Calculated properties

According to r2SCAN with HSE06 band edges, interstitial O (O$_{\mathrm{i}}$) in M'-type YTaO$_{4}$ has an unpaired-electron count n$_{unp}$ at a net charge of +2 of 0.00, an unpaired-electron count n$_{unp}$ at a net charge of +1 of 1, an unpaired-electron count n$_{unp}$ at a net charge of 0 of 0.00 and an unpaired-electron count n$_{unp}$ at a net charge of -2 of 0.00.